{"formula": "the reaction Ni(dmap)2* + H* → Ni(dmap)* + Hdmap* on Al-terminated Ni2Al3(10-11)", "case": "Hdmap: 1-dimethylamino-2-propanol, dmap: 1-dimethylamino-2-propoxide", "xc": "rev-vdW-DF2", "remark": "the barrier may be far too high, as the path may not begin at the reactant's lowest pose; an earlier saddle may be higher", "length of the breaking Ni-O bond in the transition state [Å]": 2.60, "forming O-H bond distance at the TS [Å]": 1.20, "imaginary frequency of the transition state (magnitude, rigid slab) [1/cm]": 990, "q_Bader(ads) at the TS [e]": -3.00, "ΔE_ZPE‡ for the forward reaction [eV]": -0.08}